Calculated properties

Cu(100) + 11.8 O/nm² (adsorbed on the bare surface), reaction H2O(g) → O(surface) + H2(g), 1.01 nm² surface cell by r2SCAN+rVV10 (remark: this method missed its lab check; a rebuilt layer, which a real surface needn't reach) -> cumulative average reaction energy up to this coverage, starting from zero 0.75 eV
Si(110), H-capped at every top Si atom, with Br in place of 0.8 H per nm², reaction H(surface) + 1/2 Br2(g) → Br(surface) + 1/2 H2(g), 1.25 nm² surface cell by HSE06//r2SCAN+rVV10 (remark: r2SCAN+rVV10 missed its lab check on metals) -> cumulative average reaction energy up to this coverage, starting from zero -1.20 eV
initially bare Al(111), after adsorbing 1.2 H per nm², reaction 1/2 H2(g) → H(surface), 0.83 nm² cell by r2SCAN+rVV10 (remark: this method missed its lab check) -> cumulative average reaction energy up to this coverage, starting from zero 0.19 eV